First-principles data

formula	space group	case	theory	remark	result
HgZn5Se6	P1	neutral Se vacancy (site 3 of 6), 24-atom cell, from the pure elements	vdW-DF2	doubtful: it includes the strain energy of another functional's geometry	formation enthalpy 0.2 eV
TeO2	Fdd2	(010) surface, 10.6 Å film	PBEsol+D3(BJ)	-	VBM depth below vacuum 5.3 eV
Nb4AlC3 MAX phase	-	substitutional P on the C site (site 1 of 2), 4.17% P-doped	HISS	-	average DOS within approximately ±0.4 eV of the Fermi level 0.265 states/eV per atom
IrCo2Cu2Al5	C2/m	(010) surface, 4.0 Å film	r2SCAN meta-GGA	-	γ_surf 1.8 J m⁻²
PtB (10-10) surface	P-3m1, trigonal	13.3-Å-thick slab	HSE06 hybrid DFT	doubtful	WF 5.5 eV
TiCr2Mn	F-43m, cubic	neutral antisite Cr on the Ti sublattice, relative to the pure elements, supercell of 32 atoms	vdW-DF2	doubtful: it includes the strain energy of another functional's geometry	formation enthalpy -0.2 eV
MnAgAl2	P4/mmm	(110) surface, 5.9 Å film	DFT-LDA	-	net spin moment 0.7 Bohr magnetons per atom
YTaAl (100) surface	P4/nmm, tetragonal	4.1-Å-thick slab	r2SCAN+SOC	-	computed E_gap 0.0 eV
Sb4TeSe3Br4	P3m1	-	optB86b-vdW	-	formation energy from the elements -0.5 eV/atom
Sc2PtPd	-	(110) slab, ca. 9 Å thick	DFT-LDA	-	WF 3.9 eV
CaNiO3 (100) surface	I4/mcm, tetragonal	10.1-Å-thick slab	vdW-DF2	-	near-EF spin polarization -42.86 %; largest on-site spin moment 0.300 μ_B
V3Al	Cmmm	(010) surface, 8.5 Å film	rMS-RPBEl	-	average DOS within approximately ±0.2 eV of the Fermi level 0.968 states/eV per atom
GeSi5	P2/c	(001) surface, 12.3 Å film, hydrogen-capped	r2SCAN+rVV10	doubtful: the cells may differ in a second way, such as a distortion that only some of them made, so their differences needn't come from the stated change	EA 3.8 eV
La2C2O (010) surface	C2/c, monoclinic	4.3-Å-thick slab	DFT (PBEsol)	-	average DOS within approximately ±0.2 eV of the Fermi level 0.446 states/eV per atom
InGa3N2As2	R3m	(11-20) surface, 7.2 Å film	HSE12s+SOC	-	computed E_gap 1.0 eV
Ti2TaRu6Al3	P-3m1	neutral Al vacancy (site 1 of 2), 36-atom cell	r2SCAN meta-GGA	-	average DOS within approximately ±0.4 eV of the Fermi level 0.696 states/eV per atom